First-principles data

At the r2SCAN meta-GGA level, Sr3Mg2Cu2As4 in P-3m1 shows a 11 component of the elastic stiffness tensor in Voigt notation of 128 GPa, a 12 component of the elastic stiffness tensor in Voigt notation of 34.6 GPa, a 13 component of the elastic stiffness tensor in Voigt notation of 27.5 GPa, a 33 component of the elastic stiffness tensor in Voigt notation of 95.7 GPa, a 44 component of the elastic stiffness tensor in Voigt notation of 40.9 GPa and a 14 component of the elastic stiffness tensor in Voigt notation of 2.5 GPa.